DFT results

Crystal, System, Theory, Remark, Mean energy of formation per adsorbate from Cl2(g) at 11.2 per nm² [eV], Mean energy of formation per adsorbate from Cl2(g) at 12.2 per nm² [eV]
"Cl/HfSi(210) (atomic adlayer, Si-terminated substrate, b < c < a)", 1.07 nm² cell, rev-vdW-DF2, not checked against measurements; at best metastable in rev-vdW-DF2, -1.82, -1.69